GGA-PBEsol gives the band of the symmetric Hf-N stretch of N bonded to two C and Hf (mixed with the rock of CH3 bonded to N; symmetric N-C stretch of CH3 bonded to N; one mode per cell) at the reacting site after the step Mg-O-H* + Hf(NMe2)4 → Mg-O-Hf(NMe2)3* + HNMe2 (earlier: MgCp2 binds at O-H and loses Cp as CpH, then H2O replaces the grafted group's Cp with OH, releasing CpH) on α-cristobalite SiO2(101) with 4.9 single silanols per nm² (1.6 nm² cell) (remark: the product may have lower forms) a mean length of the stretching bonds of 2.037 Å.